Calculated properties

Calculations on an O atom (bonded to 2 In and 1 Zn; to 2 In, 1 Ga and 1 Zn without the defect; 1.54 Å from the defect) at interstitial H (charge -1; as a hydroxyl; nearest metals Ga at 2.4 Å, Ga at 2.4 Å, Zn at 2.5 Å, In at 3.1 Å and In at 3.2 Å) in melt-quenched amorphous InGaZnO₄ (quench rate 3 K/ps) with HSE06 on r2SCAN geometries (remark: such values missed their lab check; a learned potential made the glass; metals trap two of the electrons, and in HSE06 such forms are almost never as stable as charge +1; includes a lasting rearrangement of the glass) yield a ¹⁷O NMR quadrupolar coupling parameter C_Q of -2.59 MHz.

With HSE06 on r2SCAN geometries, we obtain for an O atom (bonded to 3 In and 1 Zn; to 2 In and 1 Zn without the defect; 3.57 Å from the defect) at an O vacancy holding one H (charge -1; as H on metal; the missing O was bonded to 2 In and 2 Zn; nearest metals Zn at 1.9 Å, Zn at 2.0 Å, In at 2.2 Å, In at 2.4 Å and Zn at 3.3 Å) in In-Zn-O in the amorphous phase (In:Zn at. ratio 1:2) (remark: such values missed their lab check; a learned potential made the glass; it may ionize in a larger cell; metals trap two of the electrons, and in HSE06 such forms are almost never as stable as charge +1) a ¹⁷O NMR quadrupolar coupling parameter C_Q of 3.41 MHz.

Calculations on an O atom (bonded to 2 In and 1 Zn; 4.00 Å from the defect) at interstitial H (charge -1; as a hydroxyl; nearest metals In at 2.3 Å, Zn at 2.5 Å, In at 2.6 Å, Zn at 2.8 Å and In at 2.9 Å) in amorphous 4:2:3 indium-gallium-zinc oxide with LAK on r2SCAN geometries (remark: such values missed their lab check; a learned potential made the glass; metals trap two of the electrons, and in HSE06 such forms are almost never as stable as charge +1; includes a lasting rearrangement of the glass) yield a ¹⁷O NMR quadrupolar coupling parameter C_Q of -2.32 MHz.

With LAK on r2SCAN geometries, we obtain for an O atom (bonded to 3 Ga; 2.91 Å from the defect) at an O vacancy (charge +2; the missing O was bonded to 1 In and 2 Ga; nearest metals Ga at 2.4 Å, In at 2.5 Å, Ga at 2.9 Å, Ga at 2.9 Å and Ga at 3.3 Å) in amorphous In-Ga-Zn oxide (In:Ga:Zn = 1:4:1) (remark: such values missed their lab check; a learned potential made the glass) a ¹⁷O NMR quadrupolar coupling parameter C_Q of 4.52 MHz.

With HSE06 on r2SCAN geometries, we obtain for an O atom (bonded to 2 In, 1 Ga and 1 Zn; 3.45 Å from the defect) at interstitial H (charge +1; as a hydroxyl; nearest metals Ga at 2.3 Å, Ga at 2.3 Å, Zn at 2.7 Å, In at 2.8 Å and Zn at 3.0 Å) in amorphous 2:1:2 indium-gallium-zinc oxide (remark: such values missed their lab check; a learned potential made the glass) a ¹⁷O NMR quadrupolar coupling parameter C_Q of 3.41 MHz.

With LAK on r2SCAN geometries, we obtain for an O atom (bonded to 2 In and 2 Zn; to 2 In and 1 Zn without the defect; 3.90 Å from the defect) at interstitial H (charge -1; as a hydroxyl; nearest metals Ga at 2.4 Å, Zn at 2.5 Å, In at 2.6 Å, Zn at 2.7 Å and Ga at 3.1 Å) in amorphous 2:1:1 indium-gallium-zinc oxide (remark: such values missed their lab check; a learned potential made the glass; metals trap two of the electrons, and in HSE06 such forms are almost never as stable as charge +1; includes a lasting rearrangement of the glass) a ¹⁷O NMR quadrupolar coupling parameter C_Q of 3.63 MHz.

With r2SCAN, we obtain for an O atom (bonded to 4 In at 2.07 to 2.33 Å) (the higher in coupling of 2 such) in amorphous In-Ga-Zn oxide (In:Ga:Zn = 10:1:1) (defect-free, quenched sample 3) (remark: such values missed their lab check; a learned potential made the glass) a ¹⁷O NMR quadrupolar coupling parameter C_Q of -2.61 MHz and a quadrupolar asymmetry of 0.81.

With LAK on r2SCAN geometries, we obtain for an O atom (bonded to 4 In at 2.06 to 2.51 Å) in amorphous 3:1:1 indium-gallium-zinc oxide (melt-quench model no. 3, without defects) (remark: such values missed their lab check; a learned potential made the glass) a ¹⁷O NMR quadrupolar coupling parameter C_Q of 2.53 MHz.

Calculations on an O atom (bonded to 4 In; 2.57 Å from the defect) at an O vacancy holding one H (charge +1; as H on metal; the missing O was bonded to 3 In and 1 Zn; nearest metals Zn at 2.0 Å, In at 2.2 Å, In at 2.2 Å, In at 2.7 Å and Zn at 3.3 Å) in In-Zn-O in the amorphous phase (In:Zn at. ratio 1:1) with HSE06 on r2SCAN geometries (remark: such values missed their lab check; a learned potential made the glass) yield a ¹⁷O NMR quadrupolar coupling parameter C_Q of 2.80 MHz.

Calculations on an O atom (bonded to 2 In and 1 Zn; 2.55 Å from the defect) at an O vacancy (charge +2; the missing O was bonded to 1 In, 1 Ga and 1 Zn; nearest metals In at 2.2 Å, Ga at 2.5 Å, Zn at 2.7 Å, Zn at 3.0 Å and Ga at 3.8 Å) in amorphous 1:3:2 indium-gallium-zinc oxide with r2SCAN (remark: such values missed their lab check; a learned potential made the glass; includes a lasting rearrangement of the glass) yield a ¹⁷O NMR quadrupolar coupling parameter C_Q of 6.03 MHz and a quadrupolar asymmetry of 0.18.

Calculations on an O atom (bonded to 3 Ga; 2.73 Å from the defect) at an O vacancy holding two H (charge 0; as two H on metals; the missing O was bonded to 1 Ga and 3 Zn; nearest metals Zn at 2.0 Å, Zn at 2.1 Å, Ga at 2.6 Å, Zn at 2.8 Å and Zn at 3.3 Å) in amorphous In-Ga-Zn oxide (In:Ga:Zn = 1:3:6) with LAK on r2SCAN geometries (remark: such values missed their lab check; a learned potential made the glass) yield a ¹⁷O NMR quadrupolar coupling parameter C_Q of 4.67 MHz.

With LAK on r2SCAN geometries, we obtain for an O atom (bonded to 1 In and 3 Ga at 1.84 to 2.52 Å) in amorphous 1:2:1 indium-gallium-zinc oxide (melt-quench model no. 2, without defects) (remark: such values missed their lab check; a learned potential made the glass) a ¹⁷O NMR quadrupolar coupling parameter C_Q of 3.83 MHz.

Calculations on an O atom (bonded to 1 Ga and 3 Zn at 1.87 to 2.23 Å) in amorphous 1:1:2 indium-gallium-zinc oxide (melt-quench model no. 3, without defects) with r2SCAN with semicore states (remark: such values missed their lab check; a learned potential made the glass) yield a ¹⁷O NMR quadrupolar coupling parameter C_Q of 3.09 MHz.

Calculations on an O atom (bonded to 4 Zn; 2.91 Å from the defect) at an O vacancy holding one H (charge +1; as H on metal; the missing O was bonded to 2 In and 2 Zn; nearest metals Zn at 1.9 Å, In at 2.1 Å, In at 2.9 Å, Zn at 3.1 Å and Ga at 3.1 Å) in amorphous 3:1:2 indium-gallium-zinc oxide with LAK on r2SCAN geometries (remark: such values missed their lab check; a learned potential made the glass) yield a ¹⁷O NMR quadrupolar coupling parameter C_Q of 0.67 MHz.

Calculations on an O atom (bonded to 4 In; 3.62 Å from the defect) at interstitial H (charge -1; as a hydroxyl; nearest metals In at 2.4 Å, Zn at 2.5 Å, In at 2.5 Å, In at 2.8 Å and In at 2.9 Å) in amorphous In-Ga-Zn oxide (In:Ga:Zn = 4:1:1) with LAK on r2SCAN geometries (remark: such values missed their lab check; a learned potential made the glass; metals trap two of the electrons, and in HSE06 such forms are almost never as stable as charge +1; includes a lasting rearrangement of the glass) yield a ¹⁷O NMR quadrupolar coupling parameter C_Q of 2.49 MHz.

Calculations on an O atom (bonded to 1 Ga and 2 Zn; 3.30 Å from the defect) at an O vacancy (charge 0; the missing O was bonded to 2 Ga and 1 Zn; nearest metals Zn at 1.6 Å, Ga at 1.6 Å, Ga at 2.7 Å, Zn at 3.7 Å and Ga at 3.7 Å) in amorphous Ga-Zn oxide (Ga:Zn = 1:1) with LAK on r2SCAN geometries (remark: such values missed their lab check; a learned potential made the glass) yield a ¹⁷O NMR quadrupolar coupling parameter C_Q of 2.66 MHz.

With r2SCAN, we obtain for an O atom (bonded to 3 In and 1 Ga; 3.19 Å from the defect) at an O vacancy (charge 0; the missing O was bonded to 4 In; nearest metals In at 1.7 Å, In at 2.1 Å, In at 2.5 Å, In at 2.6 Å and Ga at 3.8 Å) in amorphous In-Ga oxide (In:Ga = 1:1) (remark: such values missed their lab check; a learned potential made the glass; includes a lasting rearrangement of the glass) a ¹⁷O NMR quadrupolar coupling parameter C_Q of 2.77 MHz and a quadrupolar asymmetry of 0.26.

Calculations on an O atom (bonded to 3 Ga; 2.25 Å from the defect) at interstitial H (charge +1; as a hydroxyl; nearest metals Ga at 2.3 Å, Ga at 2.3 Å, Ga at 2.8 Å, Ga at 2.8 Å and Ga at 3.2 Å) in amorphous-phase Ga₂O₃ with HSE06 on r2SCAN geometries (remark: such values missed their lab check; a learned potential made the glass) yield a ¹⁷O NMR quadrupolar coupling parameter C_Q of 6.65 MHz.

Calculations on an O atom (bonded to 2 In and 2 Zn at 1.98 to 2.27 Å) in amorphous 5:1:6 indium-gallium-zinc oxide (melt-quench model no. 4, without defects) with HSE06 on r2SCAN geometries (remark: such values missed their lab check; a learned potential made the glass) yield a ¹⁷O NMR quadrupolar coupling parameter C_Q of 2.64 MHz.

With LAK on r2SCAN geometries, we obtain for an O atom (bonded to 1 In and 2 Ga; 3.45 Å from the defect) at interstitial H (charge +1; as a hydroxyl; nearest metals Ga at 2.3 Å, Ga at 2.3 Å, Zn at 2.4 Å, Zn at 2.5 Å and In at 2.6 Å) in amorphous 2:2:1 indium-gallium-zinc oxide (remark: such values missed their lab check; a learned potential made the glass; includes a lasting rearrangement of the glass) a ¹⁷O NMR quadrupolar coupling parameter C_Q of 5.37 MHz.